Simulation summary

- ruthenium metal (Ru) (space group P63/mmc, hexagonal), In impurity on the (0001) surface, A-type step (close-packed, square microfacet) on the unreconstructed stepped (01-19) surface, terraces averaging 10.5 Å in width between alternating A- and B-type steps, substitutional In on a first-layer Ru site at the terrace center, 1 In per 8.1 Å of step length: PBEsol height above the unrelaxed terrace 0.45 Å, shortest In-Ru distance 2.81 Å
- copper (Cu) (space group Fm-3m, cubic), W impurity on the (111) surface, stepped (557) surface, unreconstructed, close-packed {100}-faceted steps, 12.4 Å terraces, atomic W adsorbed on the terrace at 7.6 Å spacing parallel to the step: PBEsol height above the unrelaxed terrace 1.78 Å, shortest W-Cu distance 2.37 Å